First-principles data

Calculations on HfO₂:La (Pca2₁, 6.25% cation-site substitution, 1.56% of O sites vacant for charge balance) (clamped to the polar phase's (001) plane at -1% biaxial strain, in its own lowest orientation, one quasi-random Hf30La2O63 cell) with r2SCAN+rVV10 yield a volume per cation site of 33.33 Å³ and a (σxx + σyy)/2 with z along the plane normal, tensile positive of -4.5 GPa.

Calculations on magnesium- and silicon-codoped wurtzite AlN, with 16.7% and 16.7% of cation sites occupied, respectively ((0001) film at -2% biaxial strain, one quasi-random Al32Mg8Si8N48 cell, lowest unconstrained path found for polarization reversal in 48 formula units) with r2SCAN+rVV10 yield a VTS per cation of 20.74 Å³, a (c/a)_TS of 1.682 and a calculated bandgap (at the transition state) of 3.07 eV.

With r2SCAN+rVV10, we obtain for HfO₂:Y (Pca2₁, 12.5% cation-site substitution, 3.12% of O sites vacant for charge balance) ((001) film at -2% biaxial strain, one quasi-random Hf28Y4O62 cell, uniform polarization reversal through the tetragonal structure) a VTS per cation of 32.82 Å³ and a calculated bandgap (at the transition state) of 4.54 eV.

Calculations on ZnO (wurtzite), Mn content 16.7% of cation sites (stress-free, one quasi-random Zn40Mn8O48 cell, uniform polarization reversal through the layered hexagonal structure) with r2SCAN+rVV10 (remark: an electronic state is unsure) yield a VTS per cation of 22.84 Å³ and a (c/a)_TS of 1.293.

Calculations on Se-for-anion substituted Pca21 HfO₂, 3.12% of the anion sites (stress-free, Hf32O62Se2 cell) with r2SCAN+rVV10 yield a volume per cation site of 33.82 Å³ and an average anion off-centering along the polar direction, relative to the fluorite sites of 0.334 Å.

Calculations on polar Pca21 ZrO₂ containing 12.5 Al atoms per 100 cation sites and 3.12 compensating vacancies per 100 O sites (dopants successively filling adjacent cation sheets normal to [001]) (stress-free, Zr28Al4O62 cell, uniform polarization reversal with oxygen crossing the cation planes, through Pbcm) with r2SCAN+rVV10 (remark: the polar phase is strongly distorted) yield a VTS per cation of 32.67 Å³ and a calculated bandgap (at the transition state) of 4.08 eV.

With r2SCAN+rVV10, we obtain for (Mg, Ti) co-doped layered hexagonal AlN with 16.7% Mg and 16.7% Ti on the cation sites, layers held flat (clamped to the wurtzite phase's (0001) plane at +3% biaxial strain, one quasi-random Al32Mg8Ti8N48 cell) a volume per cation site of 19.95 Å³, a c/a axial ratio of 1.304 and a (σxx + σyy)/2 with z along the plane normal, tensile positive of -11.6 GPa.

Calculations on ZrO₂:Ca (Pca2₁, 6.25% cation-site substitution, 3.12% of O sites vacant for charge balance) ((001) film at +2% biaxial strain, one quasi-random Zr30Ca2O62 cell) with r2SCAN+rVV10 (remark: the polar phase is strongly distorted) yield a volume per cation site of 35.08 Å³, an average anion off-centering along the polar direction, relative to the fluorite sites of 0.178 Å and a (σxx + σyy)/2 with z along the plane normal, tensile positive of 7.7 GPa.

With r2SCAN+rVV10, we obtain for zincblende Zn₀.₆₇Mg₀.₃₃O with 8.33% In and 4.17% charge-compensating vacancies on the cation sublattice (stress-free, one quasi-random Zn26Mg16In4O48 cell) a volume per cation site of 24.05 Å³.

Calculations on polar orthorhombic (Pca21) HfO2 with Y on 6.25% of the cation sites and Ta on 6.25% of the cation sites ((001) film at 0% biaxial strain, one quasi-random Hf28Y2Ta2O64 cell, uniform polarization reversal with the polar and spacer layers swapping roles) with r2SCAN+rVV10 yield a VTS per cation of 33.34 Å³ and a calculated bandgap (at the transition state) of 4.41 eV.

Calculations on polar orthorhombic (Pca21) Hf0.5Zr0.5O2 with Mg on 6.25% of the cation sites and compensating vacancies on 3.12% of the O sites ((111) film at -2% biaxial strain, one quasi-random Hf15Zr15Mg2O62 cell, uniform polarization reversal with oxygen crossing the cation planes, through Pbcm) with r2SCAN+rVV10 yield a VTS per cation of 32.36 Å³ and a calculated bandgap (at the transition state) of 3.91 eV.

With r2SCAN+rVV10, we obtain for polar orthorhombic (Pca21) Hf0.75Zr0.25O2 with Gd on 12.5% of the cation sites and compensating vacancies on 3.12% of the O sites (stress-free, one quasi-random Hf21Zr7Gd4O62 cell, uniform polarization reversal with the polar and spacer layers swapping roles) (remark: 4f levels left out) a VTS per cation of 34.31 Å³ and a calculated bandgap (at the transition state) of 4.22 eV.

Calculations on lithium- and hafnium-codoped wurtzite GaN, with 8.33% and 16.7% of cation sites occupied, respectively (stress-free, one quasi-random Ga36Hf8Li4N48 cell, lowest unconstrained path found for polarization reversal in 48 formula units) with r2SCAN+rVV10 yield a VTS per cation of 24.20 Å³, a (c/a)_TS of 1.593 and a calculated bandgap (at the transition state) of 1.57 eV.

With r2SCAN+rVV10, we obtain for polar orthorhombic (Pca21) HfO2 with Al on 3.12% of the cation sites and P on 3.12% of the cation sites (stress-free, one quasi-random Hf30AlPO64 cell) (remark: a more distorted form of the stress-free polar phase is lower) a volume per cation site of 33.11 Å³ and an average anion off-centering along the polar direction, relative to the fluorite sites of 0.242 Å.

Calculations on (Zn, Ti) co-doped layered hexagonal AlN with 8.33% Zn and 8.33% Ti on the cation sites, layers held flat (clamped to the wurtzite phase's (0001) plane at +3% biaxial strain, one quasi-random Al40Zn4Ti4N48 cell) with r2SCAN+rVV10 yield a volume per cation site of 19.49 Å³, a c/a axial ratio of 1.334 and a (σxx + σyy)/2 with z along the plane normal, tensile positive of -11.8 GPa.

With r2SCAN+rVV10, we obtain for wurtzite BeO with Zn on 50% of the cation sites (stress-free, one quasi-random Be24Zn24O48 cell, uniform polarization reversal through the layered hexagonal structure) a VTS per cation of 18.99 Å³, a (c/a)_TS of 1.579 and a calculated bandgap (at the transition state) of 2.79 eV.